{"formula": "GdScO2", "sg": "R-3m", "case": "at 12 GPa", "xc": "PBEsol", "change in volume [%]": -8.363}
{"formula": "ScAgSe2", "sg": "P-3m1", "case": "at 1 GPa", "xc": "PBEsol", "change in volume [%]": -1.278}
{"formula": "TiClI₃", "sg": "No. 186", "case": "at 3 GPa", "xc": "HSE06+D3", "change in volume [%]": -24.02}
{"formula": "ordered Sc₀.₇₅In₀.₂₅N", "sg": "No. 139", "case": "at 1.5 GPa", "xc": "r²SCAN", "change in volume [%]": -0.727}
{"formula": "MoBr₆", "sg": "No. 162", "case": "at 4.5 GPa", "xc": "r2SCAN+D3(BJ)", "change in volume [%]": -14.34}
{"formula": "La2PdCuGe2", "sg": "P-6m2", "case": "at 1.5 GPa", "xc": "r²SCAN", "change in volume [%]": -1.706}
{"formula": "VTiCN", "sg": "R3m", "case": "at 7.5 GPa", "xc": "r²SCAN", "change in volume [%]": -2.341}
{"formula": "MgHg3ZnTe5", "sg": "R3m", "case": "at 3 GPa", "xc": "r²SCAN", "change in volume [%]": -6.116}
{"formula": "Al2B3N5", "sg": "I-4m2", "case": "at 10 GPa", "xc": "HSE06", "change in volume [%]": -3.041}
{"formula": "Ca₂InGaN₂", "sg": "No. 99", "case": "at 6 GPa", "xc": "r²SCAN", "change in volume [%]": -6.285}
{"formula": "Na3In3SeS5", "sg": "P31m", "case": "at 2 GPa", "xc": "HSE06", "change in volume [%]": -3.675}
{"formula": "RbMg₄Sb₃", "sg": "No. 123", "case": "at 4 GPa", "xc": "HSE06", "change in volume [%]": -12.21}
{"formula": "InGa₂P₂As", "sg": "No. 119", "case": "at 2 GPa", "xc": "r²SCAN", "change in volume [%]": -2.443}
{"formula": "ordered Sc₀.₅Al₀.₅N", "sg": "No. 166", "case": "at 4 GPa", "xc": "r²SCAN", "change in volume [%]": -1.615}
{"formula": "ordered Si₂.₅Ge₁.₅C", "sg": "No. 160", "case": "at 4 GPa", "xc": "r²SCAN", "change in volume [%]": -3.663}
{"formula": "CoNiGe4", "sg": "R-3m", "case": "at 7.5 GPa", "xc": "r²SCAN", "change in volume [%]": -4.941}